Computed values

BAs (F-43m) (under a constant hydrostatic tension of 2 GPa, in shear on (111) along [11-2], other stresses relaxed, stress and strain counted from the hydrostatic state) was studied in r2SCAN, where its B-As bond length (most elongated bond of this type) under a shear strain of 17.5% equals 2.118 Å, its B-As bond length (most elongated bond of this type) under a shear strain of 21% equals 2.131 Å, its B-As bond length (most elongated bond of this type) under a shear strain of 24.5% equals 2.145 Å, its B-As bond length (most elongated bond of this type) under a shear strain of 28% equals 2.160 Å, its B-As bond length (most elongated bond of this type) under a shear strain of 31.5% equals 2.177 Å and its B-As bond length (most elongated bond of this type) under a shear strain of 35% equals 2.194 Å.